Calculated properties

When MoCl5 adsorbed on a full inhibitor layer of benzoic acid (bound by PhCOOH → C7H5O2* + ½ H2; 2.0 per nm²) on bare W(110) (1.48 nm² cell) is calculated with r²SCAN+rVV10 (remark: not checked against measurements; the inhibitors move aside, over an unknown barrier), the ΔE$_{ads}$ for the molecularly adsorbed state (negative = stable) is -1.92 eV.
We ran rev-vdW-DF2//r²SCAN+rVV10 on bis(ethylcyclopentadienyl)ruthenium adsorbed on TiN(111) with F adsorbed at full coverage in the would-be N positions of the next layer (surface cell area 0.93 nm²) (remark: not checked against measurements) and found that its ΔE$_{ads}$ for the molecularly adsorbed state (negative = stable) is -0.67 eV.
We ran rev-vdW-DF2//r²SCAN+rVV10 on HfCl4 adsorbed on a full inhibitor layer of 1,2-ethanedithiol (bound by ethanedithiol + OH* → C2H5S2* + H2O; 3.3 per nm²), less one molecule per cell, on a-HfO$_{2}$ with a surface OH coverage of 6.7 per nm² (surface cell area 1.19 nm²) (remark: not checked against measurements; one patch of a glass that a learned potential made) and found that its ΔE$_{ads}$ for the molecularly adsorbed state (negative = stable) is -1.07 eV.
When (tert-butylimido)tris(dimethylamido)tantalum adsorbed on a full inhibitor layer of (dimethylamino)trimethylsilane (bound by SiMe3(NMe2) + H* → SiC3H9* + C2H7N; 2.8 per nm²) on a-SiO$_{2}$ with a surface OH coverage of 4.1 per nm² (surface cell area 1.45 nm²) is calculated with HSE06-D3(BJ)//r²SCAN+rVV10 (remark: not checked against measurements; one patch of a glass that a learned potential made; the slab has a lower form), the ΔE$_{ads}$ for the molecularly adsorbed state (negative = stable) is -0.76 eV.